DFT results

* Si, substitutional Y (Y$_{Si}$), charge state -1, Y relaxed off-center: DFT-PBEsol (remark: from a small supercell, whose images affect the defect strongly; rough, as it relaxed to another structure than r2SCAN's; that move may be an artifact of one k-point; rough, as its distortion may be an artifact of one k-point) distance from Y to Si (the nearest Si among the neighbors of Y and of its starting site) 2.73 Å, stretching force constant between Y and Si (the nearest Si among the neighbors of Y and of its starting site) 6.0 eV/Å², distance from Y to Si (the 2nd nearest Si among the neighbors of Y and of its starting site) 2.77 Å, stretching force constant between Y and Si (the 2nd nearest Si among the neighbors of Y and of its starting site) 5.8 eV/Å², distance from Y to Si (the 3rd nearest Si among the neighbors of Y and of its starting site) 2.85 Å, stretching force constant between Y and Si (the 3rd nearest Si among the neighbors of Y and of its starting site) 4.1 eV/Å²